Calculated properties

Compound; Space group; Case; Theory; Remark; Result
Ni9ZnBi2; P4/mmm; -; r2SCAN; -; "density of states within about 0.4 eV of the Fermi energy 0.618 states/eV per atom; electron spin polarization in an energy window around EF -17.52 %; modulus of rigidity (Hill average) 67.02 GPa; Hill-averaged Young's modulus 177.1 GPa; C11 248.6 GPa; C12 118.3 GPa"
Mo3InO9; P6mm, No. 183; -; rVV10+SOC; -; "density of states within about 0.4 eV of the Fermi energy 0.277 states/eV per atom; largest atomic spin magnetic moment 0.292 μB; maximum absolute m_orb over all atomic sites 0.039 μB"
HfPdFeGa; I-4m2, No. 119; -; r2SCAN; -; "density of states within about 0.4 eV of the Fermi energy 0.587 states/eV per atom; largest atomic spin magnetic moment 2.046 μB"
YZnPb; P63/mmc, No. 194; -; r2SCAN; -; density of states within about 0.4 eV of the Fermi energy 0.169 states/eV per atom
Sc3GeN2; P63/mmc; at 6 GPa; AM05; -; density of states within about 0.4 eV of the Fermi energy 0.196 states/eV per atom
Li2Cu2O3; I41/amd; -; r2SCAN; doubtful; density of states within about 0.4 eV of the Fermi energy 0.438 states/eV per atom
MoSi3C4; Fmm2, No. 42; ordered Amm2 structure; vdW-DF2; -; density of states within about 0.4 eV of the Fermi energy 0.514 states/eV per atom
Zr2TiCo3Cu6; Fmmm, No. 69; ε_biax = +1.6% in the (001) plane; r2SCAN; -; "density of states within about 0.4 eV of the Fermi energy 0.358 states/eV per atom; ΔE vs. the undeformed cell 4.509 meV/atom; direction-averaged in-plane stress σip (positive for tension) 3.560 GPa"